| compound | theory | remark | thermochemical threshold at 0 K [eV] |
|---|---|---|---|
| gas-phase dissociative electron attachment e⁻ + AlMe2(PH3) → AlMe(PH3) + CH3⁻ | ωB97M-V//ωB97X-D3(BJ) | not checked against measurements | 1.95 |